| formula | space group | case | functional | remark | result |
|---|---|---|---|---|---|
| monoclinic O5TiW | Cm | - | PBEsol | - | direction-averaged hole mass m_h (harmonic mean) 2.242 m_0; shear modulus (VRH average) 53.37 GPa; modulus of elasticity (Hill average) 143.2 GPa; ν_H 0.341; polycrystalline longitudinal sound velocity 6.255 km/s |
| YSc2InN4 | C2/m | - | LDA | - | direction-averaged hole mass m_h (harmonic mean) 0.564 m_0 |
| monoclinic I2OTa | C2/m | sheet, 2-layer | rVV10 | doubtful | direction-averaged hole mass m_h (harmonic mean) 1.244 m_0 |
| tetragonal In2N5Sc2Y | I4/mmm | - | PBEsol | - | direction-averaged hole mass m_h (harmonic mean) 0.313 m_0; shear modulus (VRH average) 119.5 GPa; modulus of elasticity (Hill average) 294.4 GPa; elastic stiffness coefficient c11 357.7 GPa; elastic stiffness coefficient c12 81.80 GPa |
| monoclinic AgBr2I | C2/m | - | LDA | doubtful: the gap is so narrow that the bands may be inverted | direction-averaged hole mass m_h (harmonic mean) 1.220 m_0 |
| monoclinic Al4In4SSe7 | Pm | - | rev-vdW-DF2 | - | direction-averaged hole mass m_h (harmonic mean) 1.127 m_0; ΔH_mix relative to InAlS2 (Pnma) and InAlSe2 (Pnma) -1.718 meV/atom |
| monoclinic AlB6InN6P2 | C2 | - | vdW-DF-cx | doubtful | direction-averaged hole mass m_h (harmonic mean) 2.376 m_0 |
| triclinic ordered Cd0.625Hg0.375O | P1 | - | rev-vdW-DF2 | doubtful | direction-averaged hole mass m_h (harmonic mean) 1.070 m_0 |
| Ca8Bi3AsO2 | Amm2 | - | EV93 | - | direction-averaged hole mass m_h (harmonic mean) 0.245 m_0 |
| monoclinic C5Ge3 | Cm | - | LDA | - | direction-averaged hole mass m_h (harmonic mean) 0.480 m_0 |
| monoclinic AsB4P2Sb | Cm | - | PBEsol | - | direction-averaged hole mass m_h (harmonic mean) 0.270 m_0; shear modulus (VRH average) 128.1 GPa; modulus of elasticity (Hill average) 296.0 GPa; ν_H 0.156; Vickers hardness H_V from an empirical formula 19.34 GPa |
| Ca4GeTe3S2 | P1 | - | TPSS | - | direction-averaged hole mass m_h (harmonic mean) 0.648 m_0; ΔH_mix relative to Ca4GeS5 (I4) and Ca4GeTe5 (I4) 54.53 meV/atom |
| orthorhombic PbSnTe2 | Amm2 | sheet, 3-layer | rev-vdW-DF2 | - | direction-averaged hole mass m_h (harmonic mean) 0.122 m_0 |
| monoclinic CaSSe3Sr5Te2 | Cm | - | r²SCAN | - | direction-averaged hole mass m_h (harmonic mean) 0.453 m_0; ΔH_mix relative to Ca6SSe3Te2 (C2/m) and Sr6SSe3Te2 (C2/m) 14.85 meV/atom |
| chalcopyrite zinc germanium nitride | - | - | PBEsol | - | direction-averaged hole mass m_h (harmonic mean) 0.405 m_0; shear modulus (VRH average) 98.23 GPa; modulus of elasticity (Hill average) 249.8 GPa; elastic stiffness coefficient c11 260.1 GPa; elastic stiffness coefficient c12 137.6 GPa |
| tetragonal CaO6SrTi2 | I-42m | - | mBEEF | doubtful | direction-averaged hole mass m_h (harmonic mean) 1.754 m_0 |
| BaPtO3 | C2/m | - | vdW-DF-cx | doubtful | direction-averaged hole mass m_h (harmonic mean) 1.940 m_0 |
| InS2SiTe | - | sheet | PBEsol | - | direction-averaged hole mass m_h (harmonic mean) 0.602 m_0 |
| hexagonal lutetium scandate | P63/mmc | - | r²SCAN | - | direction-averaged hole mass m_h (harmonic mean) 0.933 m_0 |
| monoclinic AgInO8Se2 | C2/m | - | PBEsol+D3 | doubtful | direction-averaged hole mass m_h (harmonic mean) 2.733 m_0 |
| triclinic Ag4Hg2S7SeSn2 | P1 | - | r²SCAN | - | direction-averaged hole mass m_h (harmonic mean) 0.212 m_0; ΔH_mix relative to Ag2HgSnSe4 (Pmn21) and Ag2HgSnS4 (Pmn21) -0.493 meV/atom |
| monoclinic Mg5SSe3Te | Cm | - | r²SCAN | doubtful | direction-averaged hole mass m_h (harmonic mean) 0.610 m_0 |
| monoclinic Br5Cs2Tl3 | C2/m | - | r²SCAN | doubtful | direction-averaged hole mass m_h (harmonic mean) 1.390 m_0 |
| monoclinic CdCsLiO2 | C2/m | - | MN12-L | doubtful | direction-averaged hole mass m_h (harmonic mean) 2.371 m_0 |
| tetragonal ordered MgSe0.2Te0.8 | I-4m2 | - | r²SCAN | - | direction-averaged hole mass m_h (harmonic mean) 0.531 m_0 |
| monoclinic Pb4Se2SnTe3 | C2/m | - | PBEsol | doubtful: it relaxed to a cell whose proportions differ from the given one's by over 8% | direction-averaged hole mass m_h (harmonic mean) 0.081 m_0; shear modulus (VRH average) 28.55 GPa; modulus of elasticity (Hill average) 71.53 GPa; elastic stiffness coefficient c11 84.68 GPa; elastic stiffness coefficient c12 22.67 GPa |
| rhombohedral Br2CY2 | R-3m | sheet, 2-layer | rVV10 | doubtful | direction-averaged hole mass m_h (harmonic mean) 0.766 m_0 |
| tetragonal GaInK2Te4 | I-4 | - | r²SCAN | - | direction-averaged hole mass m_h (harmonic mean) 0.490 m_0 |
| triclinic Al3Ga2InP2Sb4 | P1 | - | r²SCAN | - | direction-averaged hole mass m_h (harmonic mean) 0.224 m_0; ΔH_mix relative to InGa2Al3Sb6 (R3) and InGa2Al3P6 (R3) 46.86 meV/atom |
| Cs2KLi3Se3O12 | Imm2 | - | HSE06 | doubtful | direction-averaged hole mass m_h (harmonic mean) 2.529 m_0 |
| Mg2Zn3CdSe4Te2 | Cm | - | r²SCAN | - | direction-averaged hole mass m_h (harmonic mean) 0.386 m_0; ΔH_mix relative to MgZn2Se2Te (Cmc21) and MgCd2Se2Te (Cmc21) 11.95 meV/atom |
| monoclinic MgNaO2Rb | C2/c | - | PBEsol | doubtful | direction-averaged hole mass m_h (harmonic mean) 5.616 m_0 |